compound; symmetry; system; functional; remark; result
AgBiP2S6; P-1, #2; O_S, Wyckoff 2i, x = 0.18, y = 0.82, z = 0.08, growth conditions giving the defect its lowest formation energy; r²SCAN+rVV10 with HSE06 band edges; further charges may be stable; "formation energy with Fermi level at valence band top (charge 0) 0.51 eV; formation energy with Fermi level at valence band top (charge -1) 3.13 eV; formation energy with Fermi level at valence band top (charge -2) 4.59 eV"
ZnAlPSe; R3m; Zn vacancy, in the growth that favours it most; r²SCAN with HSE06 band edges; further charges may be stable; "formation energy with Fermi level at valence band top (charge -1) 2.85 eV; formation energy with Fermi level at valence band top (charge -2) 4.35 eV"
LiBeN; P21/c, #14; Be_Li, at the allowed chemical potentials that minimize its formation energy; r²SCAN with HSE06 band edges; further charges may be stable; "formation energy with Fermi level at valence band top (charge +1) -1.76 eV; formation energy with Fermi level at valence band top (charge -1) 6.16 eV"
wadsleyite (dimagnesium silicate); -; (001)-oriented surface, a half-occupied layer of Mg2O8 termination above Mg; r²SCAN; -; "filled surface states above valence top 1.51 eV; empty surface states below conduction bottom 1.53 eV; tensile surface stress averaged over directions 1.0 N/m"
Na(CH4ON2)Cl·H2O; C2, #5; (001)-oriented surface, H2Cl termination above N, from the bulk band edges; HSE06; -; electron affinity 0.9 eV
Fe2MoAl; Fm-3m, #225; (111)-oriented surface, a half-occupied layer of Fe termination above Al; r²SCAN; -; work function 3.9 eV
MgHg3S4; P-43m, #215; (100)-oriented surface, a half-occupied layer of Hg termination above 2 S; r²SCAN+rVV10; -; outer atoms move out from slab middle (Hg) -1.22 Å
wurtzite-stannite Cu2HgGeS4; Pmn21; -; r²SCAN; -; "nearest neighbours (Ge–S) 2.25 Å; nearest neighbours (Cu–S) 2.29 Å; nearest neighbours (Hg–S) 2.55 Å"
Ba3Al2P4; Pnma, #62; (011)-oriented surface, Ba termination above P; r²SCAN+rVV10; -; outer atoms move out from slab middle (Ba) -0.13 Å
Ba3Si2As4; C2/c, #15; H_i; HSE06; -; "transition level above valence band (+1/-1) 0.86 eV; transition level below conduction band (+1/-1) 0.46 eV"
VAu5; Cmmm, #65; (110)-oriented surface, a half-occupied layer of Au termination above Au and Au; r²SCAN; -; surface energy 1.2 J/m2
Ac3Al2RhO9; P-3m1, #164; V_Al×, Al-rich limit; r²SCAN; -; unrelaxed formation energy 11.93 eV